First-principles data

- AuSbO3 (space group C2/m), point defect Fe_{Sb}, in equilibrium with the phases into which the crystal would decompose: r²SCAN with HSE06 band edges (remark: The perfect crystal gains by a distortion that a defect or a carrier set off in another calculation, so it is probably unstable at 0 K, and these numbers are for the undistorted form) formation energy at the VBM for charge state 0 0.85 eV, formation energy at the VBM for charge state -1 1.08 eV, formation energy at the VBM for charge state -2 2.41 eV